Task: estimate the PBE+U result for CaNi4O6 (Cmcm).
Answer: maximum site-projected spin moment 1.660 μB

Task: estimate the DFT (PBE) result for Al2SeS (Pmn21) (uniaxial [001] strain of +1%, laterally clamped) (remark: without LO-TO splitting).
Answer: top zone-centre optical mode 454 1/cm

Task: estimate the PBEsol+D3(BJ) result for RbCaInP2 (P-4m2) (remark: doubtful).
Answer: reciprocal of the direction-averaged inverse hole effective mass 3.442 m0

Task: estimate the DFT (r2SCAN) result for a two-dimensional (2D) nanosheet of WSSe (+1% equibiaxial in-plane strain) (remark: without LO-TO splitting).
Answer: top zone-centre optical mode 415 1/cm